- NiV(PO$_4$)$_2$ (space group P2$_1$/m), temp. 300 K: r2SCAN+U lattice thermal conductivity along the a axis within a single 100 nm grain 6.7 W/m·K, b-axis κ$_{ph}$ within one 100 nm crystallite 5.9 W/m·K, lattice thermal conductivity along the c axis within a single 100 nm grain 5.5 W/m·K
- samarium oxybromide (space group P4/nmm), temp. 600 K: r2SCAN+rVV10 lattice thermal conductivity along the a axis within a single 100 nm grain 3.8 W/m·K, b-axis κ$_{ph}$ within one 100 nm crystallite 3.8 W/m·K, lattice thermal conductivity along the c axis within a single 100 nm grain 0.69 W/m·K
- TlSbO2 (space group C2/c), at 300 K: r2SCAN+rVV10 lattice thermal conductivity along the a axis within a single 100 nm grain 2.0 W/m·K, b-axis κ$_{ph}$ within one 100 nm crystallite 0.67 W/m·K, lattice thermal conductivity along the c axis within a single 100 nm grain 2.7 W/m·K
- lanthanum fluoride selenide (space group P$\bar{6}$m2), temp. 300 K: DFT (r2SCAN) lattice thermal conductivity along the a axis within a single 100 nm grain 5.4 W/m·K, b-axis κ$_{ph}$ within one 100 nm crystallite 5.4 W/m·K, lattice thermal conductivity along the c axis within a single 100 nm grain 5.1 W/m·K
- clinopyroxene CaMgGe$_2$O$_6$, temp. 600 K: DFT (r2SCAN) lattice thermal conductivity along the a axis within a single 100 nm grain 2.4 W/m·K, b-axis κ$_{ph}$ within one 100 nm crystallite 2.1 W/m·K, lattice thermal conductivity along the c axis within a single 100 nm grain 3.4 W/m·K
- Mo$_2$Te$_3$Se (space group P3m1), temp. 600 K: r2SCAN+rVV10 lattice thermal conductivity along the a axis within a single 100 nm grain 8.6 W/m·K, b-axis κ$_{ph}$ within one 100 nm crystallite 8.6 W/m·K, lattice thermal conductivity along the c axis within a single 100 nm grain 0.37 W/m·K
- Sr2GdRuO6 (space group P21/c), at 600 K: DFT (r2SCAN) lattice thermal conductivity along the a axis within a single 100 nm grain 1.5 W/m·K, b-axis κ$_{ph}$ within one 100 nm crystallite 1.4 W/m·K, lattice thermal conductivity along the c axis within a single 100 nm grain 1.5 W/m·K
- BaSrCuO3 (space group C2/m), at 600 K: DFT (r2SCAN) lattice thermal conductivity along the a axis within a single 100 nm grain 2.0 W/m·K, b-axis κ$_{ph}$ within one 100 nm crystallite 2.6 W/m·K, lattice thermal conductivity along the c axis within a single 100 nm grain 1.8 W/m·K